* diamond-cubic Ge in Fd-3m, interstitial vanadium (V, which isn't a vacancy), at the measured lattice, charge +1, spin 2, about Td symmetry, nucleus: Ge with 4 Ge at 2.43 to 2.51 Å and 1 V at 2.57 Å, 2.57 Å from the atom with the most spin, mean of 4 alike: r2SCAN on HSE06 geometries (remark: a mean over unlike nuclei or directions; the isotropic part lacks core polarization) ⁷³Ge Fermi contact hyperfine interaction 3.70 MHz, ⁷³Ge axial hyperfine parameter b (defined by A∥ = a + 2b) 0.19 MHz
* Zr in P6₃/mmc, No. 194, manganese on the zirconium site at the prism-plane a-type edge dislocation, b = 1/3⟨11-20⟩, line direction [0001], slip plane (1-100), one defect per 10.2 Å of dislocation line: PBEsol (remark: the same calculation in r2SCAN missed its lab check in other metals) binding energy to the dislocation (positive = attractive) 0.76 eV